First-principles data

Crystal, Symmetry, Case, Method, Remark, Result
InPN2, P3m1, "sheet, 1 layer", PBE+D3(BJ), -, density of states within about 0.2 eV of the Fermi level 0.211 states/eV per atom
KInP2S7, C2, "neutral S vacancy (site 4 of 4), 33-atom cell, from the pure elements", r²SCAN, doubtful: it includes the strain energy of another functional's geometry, formation energy 0.9 eV